compound	method	remark	result
loss of one O atom from adsorbed CH3C(O)CHC(CH2)O to the Ni/Si-terminated NiSi(111) surface, leaving CH3CCHC(CH2)O* and O*	harmonic transition-state theory on r²SCAN+rVV10//rev-vdW-DF2	the same calculation in rev-vdW-DF2 missed its lab check on barriers; the barrier may be far too high, as the path may not begin at the reactant's lowest pose	log10 of the forward rate constant in s⁻¹ (200 °C) 5.2; log10 of the forward rate constant in s⁻¹ (300 °C) 6.6; log10 of the forward rate constant in s⁻¹ (400 °C) 7.6; log10 of the backward rate constant in s⁻¹ (300 °C, per site at unit coverages) -0.6
CHC* → C2* + H* on Mo(321)	harmonic transition-state theory on RPBE//rev-vdW-DF2	-	log10 of the forward rate constant in s⁻¹ (200 °C) 6.1; log10 of the forward rate constant in s⁻¹ (300 °C) 7.3; log10 of the forward rate constant in s⁻¹ (400 °C) 8.2; log10 of the backward rate constant in s⁻¹ (300 °C, per site at unit coverages) 4.1
MoOCl2* → MoCl2* + O* on the Mo/N-terminated β-Mo2N(001) surface	harmonic transition-state theory on optB88-vdW//rev-vdW-DF2	the same calculation in rev-vdW-DF2 missed its lab check on barriers	log10 of the forward rate constant in s⁻¹ (200 °C) 2.5; log10 of the forward rate constant in s⁻¹ (300 °C) 4.3; log10 of the forward rate constant in s⁻¹ (400 °C) 5.6; log10 of the backward rate constant in s⁻¹ (300 °C, per site at unit coverages) 7.6
reaction of adsorbed Ta(NH2)I2 with adsorbed H to form adsorbed Ta(NH2)I and HI on the N-terminated (10-11) surface of ε-TaN	harmonic transition-state theory on optB88-vdW//rev-vdW-DF2	the same calculation in rev-vdW-DF2 missed its lab check on barriers; a much lower path may exist; no saddle, and the path may rise further	log10 of the forward rate constant in s⁻¹ (200 °C, per site at unit coverages) -18.1; log10 of the forward rate constant in s⁻¹ (300 °C, per site at unit coverages) -12.6; log10 of the forward rate constant in s⁻¹ (400 °C, per site at unit coverages) -8.8; log10 of the backward rate constant in s⁻¹ (300 °C, per site at unit coverages) 4.8
the reaction cyclo[CCCHCHCH]* → CCHCHCHC* on Rh(211)	harmonic transition-state theory on RPBE//rev-vdW-DF2	-	log10 of the forward rate constant in s⁻¹ (200 °C) 9.9; log10 of the forward rate constant in s⁻¹ (300 °C) 10.5; log10 of the forward rate constant in s⁻¹ (400 °C) 10.9; log10 of the backward rate constant in s⁻¹ (300 °C) 1.0
loss of one H atom from adsorbed CH3C(CH)NCHCHN to the Al/Ni-terminated NiAl(110) surface, leaving CH3C(C)NCHCHN* and H*	harmonic transition-state theory on r²SCAN+rVV10//rev-vdW-DF2	the same calculation in rev-vdW-DF2 missed its lab check on barriers	log10 of the forward rate constant in s⁻¹ (200 °C) 5.5; log10 of the forward rate constant in s⁻¹ (300 °C) 6.8; log10 of the forward rate constant in s⁻¹ (400 °C) 7.7; log10 of the backward rate constant in s⁻¹ (300 °C, per site at unit coverages) 7.1
the reaction CH3NC(CH3)O* → CH3C(O)NCH2* + H* on Ir(111)	harmonic transition-state theory on rev-vdW-DF2	this method missed its lab check on barriers	log10 of the forward rate constant in s⁻¹ (200 °C) 4.8; log10 of the forward rate constant in s⁻¹ (300 °C) 6.2; log10 of the forward rate constant in s⁻¹ (400 °C) 7.1; log10 of the backward rate constant in s⁻¹ (300 °C, per site at unit coverages) 5.0
loss of one H atom from adsorbed CH4 to the Al/Sc-terminated Al3Sc(111) surface, leaving CH3* and H*	harmonic transition-state theory on RPBE//rev-vdW-DF2	-	log10 of the forward rate constant in s⁻¹ (200 °C) -3.0; log10 of the forward rate constant in s⁻¹ (300 °C) -0.5; log10 of the forward rate constant in s⁻¹ (400 °C) 1.3; log10 of the backward rate constant in s⁻¹ (300 °C, per site at unit coverages) 3.6; log10 of the reaction probability per collision from the gas (300 °C) -14.7